Formula; Space group; Case; Theory; Remark; Result
strontium palladium copper arsenide (Sr2PdCuAs2); P-6m2; neutral antisite arsenic on the copper sublattice, 24-atom supercell; HSEsol; doubtful; near-Fermi-level density of states (DOS, window half-width ≈ 0.4 eV) 0.137 states/eV per atom
rubidium potassium iodide (RbK2I3); Immm; (100) surface, 10.0 Å thick film; LDA; doubtful: it includes the strain energy of another functional's geometry; γ_surf 0.22 J/m²
Mo2Se3Te; -; substitutional iodine on the selenium site (site 2 of 3) in a sheet, sublattice concentration 1/18; HSE06; -; "calculated widest gap in the density of states around EF 1.522 eV; calculated energy gap between occupied and unoccupied states 0.000 eV"
Al3N2P; Cm; neutral missing nitrogen atom (site 4 of 4), 36-atom supercell; r²SCAN; -; "calculated widest gap in the density of states around EF 0.235 eV; calculated energy gap between occupied and unoccupied states 0.043 eV"
NbIrNiZn intermetallic; I-4m2; -; r²SCAN; doubtful: the average over energy may be far from the value at the Fermi level itself, and can even change the other way; near-Fermi-level density of states (DOS, window half-width ≈ 0.4 eV) 0.547 states/eV per atom
Ra2Sn intermetallic; Fm-3m; -; HISS+SOC; -; "calculated widest gap in the density of states around EF 0.311 eV; calculated energy gap between occupied and unoccupied states 0.311 eV"
strontium zirconium tin oxide (Sr2ZrSnO6); P21/c; (010) surface, 5.8 Å thick film; r²SCAN; -; valence band maximum below the vacuum level 5.25 eV
LaNiCu2 intermetallic; R3m; neutral missing copper atom (10-fold site), 32-atom supercell, referenced to the pure elements; vdW-DF-C09; doubtful: it includes the strain energy of another functional's geometry; defect formation enthalpy ΔHf 1.17 eV